DFT results

monoclinic HfO2 (space group P21/c), substitutional niobium impurity at the hafnium site paired with a substitutional carbon impurity at the oxygen site, charge 0, spin 1/2, on the O site with 4 Hf at a mean 2.20 Å, about C1 symmetry, nucleus: Hf with 6 O at 2.03 to 2.25 Å and 1 C at 2.37 Å, 2.37 Å from the atom with the most spin by DD-PBE0 on HSE06 geometries (remark: this charge is never the stable one) → spin-up minus spin-down electron count in the atom's Voronoi cell 0.067 electrons
4H-SiC, silicon vacancy paired with a substitutional vanadium impurity at the silicon site, 4H polytype, charge -1, spin 1, on the hexagonal site of Si and the quasi-cubic site of Si, about Cs symmetry, nucleus: Si with 4 C at 1.83 to 1.90 Å, 3.7 Å from the atom with the most spin, mean of 2 alike by PBEsol on HSE06 geometries → spin-up minus spin-down electron count in the atom's Voronoi cell 0.007 electrons